We ran DFT-LDA on Hf3S5Se in Cm (remark: doubtful: it includes the strain energy of another functional's geometry) and found that its ΔH<sub>f</sub> is -1.63 eV atom⁻¹. We ran DFT-LDA on germanium disulfide in P4<sub>2</sub>/nmc ([100]–[001] shear strain: +1.2%) and found that its ΔE vs. the undeformed cell is 0.105 meV/atom and its shear stress is 0.140 GPa. We ran r2SCAN0 on Cs<sub>2</sub>Ni<sub>2</sub>CoS<sub>4</sub> in Fmmm and found that its volume is 24.6 Å^3/atom. We ran rVV10 on Zr3S4Te2 in P3m1 (remark: without LO-TO splitting) and found that its ω<sub>max</sub>(Γ) is 309 cm⁻¹.